Calculated properties

orthorhombic Ni3Fe2Cu3 in Cmmm
functional: DFT-PBEsol
average volume per atom: 11.0 Å3/atom

tetragonal WRhPtNi in I-4m2
functional: DFT-PBEsol
average volume per atom: 13.5 Å3/atom